First-principles data

The (11-20) face of VSn2 (P6422, No. 181) (11.3 Å film) was studied in DFT (PBEsol) (remark: doubtful), where its DOS within ~0.2 eV of EF equals 0.782 states/eV per atom, its spin polarisation in the vicinity of the Fermi level equals 1.22 % and its largest atomic spin magnetic moment equals 2.449 μB.
The (110) face of PdZn5 (Amm2, No. 38) (5.8 Å film) was studied in rev-vdW-DF2 (remark: doubtful), where its DOS within ~0.2 eV of EF equals 0.441 states/eV per atom.
Within r2SCAN meta-GGA, the (11-20) face of CsMoTeO6 (P312, No. 149) (5.4 Å film) (remark: doubtful) is found to have a DOS within ~0.2 eV of EF of 0.038 states/eV per atom.
The (100) surface of Sc5Sb4S (I4/mmm) (8.1 Å film) was studied in r2SCAN+D3(BJ)-ATM+SOC, where its DOS within ~0.2 eV of EF equals 0.416 states/eV per atom.
Within DFT (PBEsol), the (110) face of Ba3Ag2Zn4 (C2/m, No. 12) (8.6 Å film) is found to have a DOS within ~0.2 eV of EF of 0.672 states/eV per atom.
Within r2SCAN meta-GGA, the (010) surface of Hf4Zr3Ti (Pmn21) (12.6 Å film) (remark: doubtful) is found to have a DOS within ~0.2 eV of EF of 0.732 states/eV per atom.
The (10-10) face of ThPtIn (P-62m, No. 189) (19.5 Å film) was studied in DFT (PBEsol), where its DOS within ~0.2 eV of EF equals 0.624 states/eV per atom.
SrAg2GaSn (Imm2, No. 44) was studied in DFT-LDA, where its DOS within ~0.2 eV of EF equals 0.488 states/eV per atom.